Computed values

At the hybrid DFT (HSE06) level, Al3GaP2Sb2 in Pm (remark: doubtful: it includes the strain energy of another functional's geometry) shows an enthalpy of mixing ΔH_mix from the Pmn21 end members Ga2PSb and Al2PSb of 15.15 meV atom⁻¹.